CHCOH on the (211) surface of iridium by detailed balance with unit sticking on rev-vdW-DF2 (remark: this method missed its lab check on binding energies) → log10 of the desorption rate constant in s⁻¹ at 200 °C -24.2, log10 of the desorption rate constant in s⁻¹ at 300 °C -16.7, log10 of the desorption rate constant in s⁻¹ at 400 °C -11.5
Zn atom adsorbed on the Mo(110) surface by detailed balance with unit sticking on rev-vdW-DF2 (remark: this method missed its lab check on binding energies) → log10 of the desorption rate constant in s⁻¹ at 200 °C -1.7, log10 of the desorption rate constant in s⁻¹ at 300 °C 1.0, log10 of the desorption rate constant in s⁻¹ at 400 °C 2.9
cyclo[CH(CH2CH3)CH2CH2CH2CH2]* on Ni(111) by detailed balance with unit sticking on optB88-vdW//rev-vdW-DF2 (remark: the same calculation in rev-vdW-DF2 missed its lab check on binding energies) → log10 of the desorption rate constant in s⁻¹ at 200 °C 7.4, log10 of the desorption rate constant in s⁻¹ at 300 °C 8.9, log10 of the desorption rate constant in s⁻¹ at 400 °C 10.0
Al(Me-amd)(CH3)2 adsorbed on Al-terminated θ-CuAl2(001), Me-amd: N,N'-dimethylacetamidinate by detailed balance with unit sticking on rev-vdW-DF2 (remark: this method missed its lab check on binding energies; some starts fell apart, so it may be short-lived) → log10 of the desorption rate constant in s⁻¹ at 200 °C 3.3, log10 of the desorption rate constant in s⁻¹ at 300 °C 6.5, log10 of the desorption rate constant in s⁻¹ at 400 °C 8.7
Ru(PhEt)(chd) adsorbed on Ru(10-11), PhEt: ethylbenzene, chd: 1,3-cyclohexadiene by detailed balance with unit sticking on r²SCAN+rVV10//rev-vdW-DF2 (remark: the same calculation in rev-vdW-DF2 missed its lab check on binding energies) → log10 of the desorption rate constant in s⁻¹ at 200 °C -9.0, log10 of the desorption rate constant in s⁻¹ at 300 °C -4.3, log10 of the desorption rate constant in s⁻¹ at 400 °C -1.0
SiCl(CH3)3 on the (110) surface of tungsten by detailed balance with unit sticking on r²SCAN+rVV10//rev-vdW-DF2 (remark: the same calculation in rev-vdW-DF2 missed its lab check on binding energies) → log10 of the desorption rate constant in s⁻¹ at 200 °C 8.0, log10 of the desorption rate constant in s⁻¹ at 300 °C 9.3, log10 of the desorption rate constant in s⁻¹ at 400 °C 10.2
Al(CH3CH(CH2)CH3)3 adsorbed on Al-terminated RuAl(100) by detailed balance with unit sticking on optB88-vdW//rev-vdW-DF2 (remark: the same calculation in rev-vdW-DF2 missed its lab check on binding energies) → log10 of the desorption rate constant in s⁻¹ at 200 °C 2.4, log10 of the desorption rate constant in s⁻¹ at 300 °C 5.4, log10 of the desorption rate constant in s⁻¹ at 400 °C 7.4
RuCl3 adsorbed on Ru/Si-terminated CsCl-type RuSi(110) by detailed balance with unit sticking on rev-vdW-DF2 (remark: this method missed its lab check on binding energies) → log10 of the desorption rate constant in s⁻¹ at 200 °C -26.3, log10 of the desorption rate constant in s⁻¹ at 300 °C -18.4, log10 of the desorption rate constant in s⁻¹ at 400 °C -12.9
Al(CH3)2Cp adsorbed on Al-terminated Al3Ta(110) by detailed balance with unit sticking on r²SCAN+rVV10//rev-vdW-DF2 (remark: the same calculation in rev-vdW-DF2 missed its lab check on binding energies; some starts fell apart, so it may be short-lived) → log10 of the desorption rate constant in s⁻¹ at 200 °C 2.0, log10 of the desorption rate constant in s⁻¹ at 300 °C 5.0, log10 of the desorption rate constant in s⁻¹ at 400 °C 7.1
cyclo[CH2CH2CH2CHCH] adsorbed on Si-terminated HfSi(210) (axes b < c < a) by detailed balance with unit sticking on optB88-vdW//rev-vdW-DF2 (remark: the same calculation in rev-vdW-DF2 missed its lab check on binding energies) → log10 of the desorption rate constant in s⁻¹ at 200 °C 6.7, log10 of the desorption rate constant in s⁻¹ at 300 °C 8.4, log10 of the desorption rate constant in s⁻¹ at 400 °C 9.6
CH2C(OH)CHCO on the (111) surface of platinum by detailed balance with unit sticking on r²SCAN+rVV10//rev-vdW-DF2 (remark: the same calculation in rev-vdW-DF2 missed its lab check on binding energies) → log10 of the desorption rate constant in s⁻¹ at 200 °C -15.8, log10 of the desorption rate constant in s⁻¹ at 300 °C -9.7, log10 of the desorption rate constant in s⁻¹ at 400 °C -5.4
cyclo[CH2CH2CH2CHCH]* on Co(0001) by detailed balance with unit sticking on rev-vdW-DF2 (remark: this method missed its lab check on binding energies) → log10 of the desorption rate constant in s⁻¹ at 200 °C 5.4, log10 of the desorption rate constant in s⁻¹ at 300 °C 7.5, log10 of the desorption rate constant in s⁻¹ at 400 °C 9.0
iPr-dad adsorbed on Ni/Si-terminated NiSi(111), iPr-dad: 1,4-diisopropyl-1,4-diazabutadiene by detailed balance with unit sticking on optB88-vdW//rev-vdW-DF2 (remark: the same calculation in rev-vdW-DF2 missed its lab check on binding energies; the surface itself rearranges) → log10 of the desorption rate constant in s⁻¹ at 200 °C -15.9, log10 of the desorption rate constant in s⁻¹ at 300 °C -9.5, log10 of the desorption rate constant in s⁻¹ at 400 °C -5.1
single-atom Cl adsorbate on the mixed Hf+N termination of HfN(100) by detailed balance with unit sticking on optB88-vdW//rev-vdW-DF2 (remark: the same calculation in rev-vdW-DF2 missed its lab check on binding energies; the program warned about an electronic state) → log10 of the desorption rate constant in s⁻¹ at 200 °C -37.0, log10 of the desorption rate constant in s⁻¹ at 300 °C -28.2, log10 of the desorption rate constant in s⁻¹ at 400 °C -21.9
AlF adsorbed on Rh(111) by detailed balance with unit sticking on optB88-vdW//rev-vdW-DF2 (remark: the same calculation in rev-vdW-DF2 missed its lab check on binding energies) → log10 of the desorption rate constant in s⁻¹ at 200 °C -16.8, log10 of the desorption rate constant in s⁻¹ at 300 °C -11.1, log10 of the desorption rate constant in s⁻¹ at 400 °C -7.2
HN(CH3)2 adsorbed on the (110) facet of Mo3Si with Si as the terminating layer by detailed balance with unit sticking on optB88-vdW//rev-vdW-DF2 (remark: the same calculation in rev-vdW-DF2 missed its lab check on binding energies) → log10 of the desorption rate constant in s⁻¹ at 200 °C 5.0, log10 of the desorption rate constant in s⁻¹ at 300 °C 7.1, log10 of the desorption rate constant in s⁻¹ at 400 °C 8.5
SiI3OH adsorbed on Mo/Si-terminated tetragonal MoSi2(110) by detailed balance with unit sticking on rev-vdW-DF2 (remark: this method missed its lab check on binding energies) → log10 of the desorption rate constant in s⁻¹ at 200 °C -13.4, log10 of the desorption rate constant in s⁻¹ at 300 °C -8.0, log10 of the desorption rate constant in s⁻¹ at 400 °C -4.2
Al(CH3CH(CH2)CH3)2Cp adsorbed on Al-terminated Al3Ti(110) by detailed balance with unit sticking on optB88-vdW//rev-vdW-DF2 (remark: the same calculation in rev-vdW-DF2 missed its lab check on binding energies) → log10 of the desorption rate constant in s⁻¹ at 200 °C 8.5, log10 of the desorption rate constant in s⁻¹ at 300 °C 10.2, log10 of the desorption rate constant in s⁻¹ at 400 °C 11.4
HCN on Si-terminated RhSi(011) in the MnP structure, indexed with b < a < c by detailed balance with unit sticking on r²SCAN+rVV10//rev-vdW-DF2 (remark: the same calculation in rev-vdW-DF2 missed its lab check on binding energies) → log10 of the desorption rate constant in s⁻¹ at 200 °C 4.8, log10 of the desorption rate constant in s⁻¹ at 300 °C 6.9, log10 of the desorption rate constant in s⁻¹ at 400 °C 8.3
surface-bound Al(2,4-pentanedionate)(CH3)2 on RhAl (110), Al/Rh-terminated, acac: acetylacetonate by detailed balance with unit sticking on optB88-vdW//rev-vdW-DF2 (remark: the same calculation in rev-vdW-DF2 missed its lab check on binding energies) → log10 of the desorption rate constant in s⁻¹ at 200 °C 4.9, log10 of the desorption rate constant in s⁻¹ at 300 °C 7.8, log10 of the desorption rate constant in s⁻¹ at 400 °C 9.8
AlH3(N(CH3)3) adsorbed on Al/Sc-terminated Al3Sc(111) by detailed balance with unit sticking on r²SCAN+rVV10//rev-vdW-DF2 (remark: the same calculation in rev-vdW-DF2 missed its lab check on binding energies; some starts fell apart, so it may be short-lived) → log10 of the desorption rate constant in s⁻¹ at 200 °C 0.4, log10 of the desorption rate constant in s⁻¹ at 300 °C 3.3, log10 of the desorption rate constant in s⁻¹ at 400 °C 5.3
Ta((CH3)3CN)(N(CH3)2)3 adsorbed on Si-terminated TaSi2(10-12) by detailed balance with unit sticking on optB88-vdW//rev-vdW-DF2 (remark: the same calculation in rev-vdW-DF2 missed its lab check on binding energies) → log10 of the desorption rate constant in s⁻¹ at 200 °C -2.1, log10 of the desorption rate constant in s⁻¹ at 300 °C 2.1, log10 of the desorption rate constant in s⁻¹ at 400 °C 5.0
N2 adsorbed on the (10-12) facet of NbSi2 with Si as the terminating layer by detailed balance with unit sticking on rev-vdW-DF2 (remark: this method missed its lab check on binding energies) → log10 of the desorption rate constant in s⁻¹ at 200 °C 11.2, log10 of the desorption rate constant in s⁻¹ at 300 °C 11.8, log10 of the desorption rate constant in s⁻¹ at 400 °C 12.3
SiF3CH3 adsorbed on the (111) facet of CoSi2 with Si as the terminating layer by detailed balance with unit sticking on optB88-vdW//rev-vdW-DF2 (remark: the same calculation in rev-vdW-DF2 missed its lab check on binding energies) → log10 of the desorption rate constant in s⁻¹ at 200 °C 12.1, log10 of the desorption rate constant in s⁻¹ at 300 °C 12.6, log10 of the desorption rate constant in s⁻¹ at 400 °C 12.9
CH3NCH2 adsorbed on the ScSi (010) face terminated by scandium and silicon (c axis shortest, b axis longest) by detailed balance with unit sticking on r²SCAN+rVV10//rev-vdW-DF2 (remark: the same calculation in rev-vdW-DF2 missed its lab check on binding energies; the program warned about an electronic state) → log10 of the desorption rate constant in s⁻¹ at 200 °C -2.7, log10 of the desorption rate constant in s⁻¹ at 300 °C 0.7, log10 of the desorption rate constant in s⁻¹ at 400 °C 3.0
adsorbed CH3NCH2 on the Si-terminated (011) facet of PtSi (axes chosen so that b < a < c) by detailed balance with unit sticking on RPBE//rev-vdW-DF2 (remark: the same calculation in rev-vdW-DF2 missed its lab check on binding energies) → log10 of the desorption rate constant in s⁻¹ at 200 °C 4.3, log10 of the desorption rate constant in s⁻¹ at 300 °C 6.6, log10 of the desorption rate constant in s⁻¹ at 400 °C 8.1
Al(Me-amd)(CH3)2 on NiAl(110), mixed Al/Ni termination, Me-amd: N,N'-dimethylacetamidinate by detailed balance with unit sticking on rev-vdW-DF2 (remark: this method missed its lab check on binding energies) → log10 of the desorption rate constant in s⁻¹ at 200 °C 7.3, log10 of the desorption rate constant in s⁻¹ at 300 °C 9.6, log10 of the desorption rate constant in s⁻¹ at 400 °C 11.3
SiH3CH2CHCH2 adsorbed on CoSi(100) exposing both Co and Si atoms by detailed balance with unit sticking on optB88-vdW//rev-vdW-DF2 (remark: the same calculation in rev-vdW-DF2 missed its lab check on binding energies; some starts fell apart, so it may be short-lived) → log10 of the desorption rate constant in s⁻¹ at 200 °C -3.0, log10 of the desorption rate constant in s⁻¹ at 300 °C 0.7, log10 of the desorption rate constant in s⁻¹ at 400 °C 3.3
TiI4/C54-TiSi2(131) (Si/Ti-terminated, axis convention a < b < c) by detailed balance with unit sticking on r²SCAN+rVV10//rev-vdW-DF2 (remark: the same calculation in rev-vdW-DF2 missed its lab check on binding energies; some starts fell apart, so it may be short-lived) → log10 of the desorption rate constant in s⁻¹ at 200 °C -26.5, log10 of the desorption rate constant in s⁻¹ at 300 °C -18.8, log10 of the desorption rate constant in s⁻¹ at 400 °C -13.4
MoCl4 adsorbed on the (110) facet of Mo5Si3 with Si as the terminating layer by detailed balance with unit sticking on r²SCAN+rVV10//rev-vdW-DF2 (remark: the same calculation in rev-vdW-DF2 missed its lab check on binding energies; a bond is so stretched that an adsorbate may be little more than its pieces; some starts fell apart, so it may be short-lived) → log10 of the desorption rate constant in s⁻¹ at 200 °C -18.0, log10 of the desorption rate constant in s⁻¹ at 300 °C -11.6, log10 of the desorption rate constant in s⁻¹ at 400 °C -7.2
Si-terminated TiSi(210) (lattice constants b < c < a) with adsorbed SiBr2 by detailed balance with unit sticking on optB88-vdW//rev-vdW-DF2 (remark: the same calculation in rev-vdW-DF2 missed its lab check on binding energies) → log10 of the desorption rate constant in s⁻¹ at 200 °C -10.3, log10 of the desorption rate constant in s⁻¹ at 300 °C -5.6, log10 of the desorption rate constant in s⁻¹ at 400 °C -2.3
cyclo[C(CH2CH3)CH2CH2CH2CH](ads) on CoAl(110), Al/Co-terminated by detailed balance with unit sticking on rev-vdW-DF2 (remark: this method missed its lab check on binding energies) → log10 of the desorption rate constant in s⁻¹ at 200 °C 6.5, log10 of the desorption rate constant in s⁻¹ at 300 °C 8.5, log10 of the desorption rate constant in s⁻¹ at 400 °C 9.9